Simulation summary

SevenNet-0 (machine-learned potential) run on hexagonal ScAg3Zn2 [P63/mmc] finished: volume per atom = 17.6 Å³ per atom
DFT (PBEsol) run on monoclinic Fe4Pt4Pd2Mn5Ni [P2/m] (remark: not the ground state) finished: volume per atom = 13.2 Å³ per atom
DFT (PBEsol) run on tetragonal TiRu2Ni3Al4 [P4mm] finished: volume per atom = 12.6 Å³ per atom
DFT (PBEsol) run on Cd2Zn6SeSTe6 [Cm] finished: volume per atom = 27.5 Å³ per atom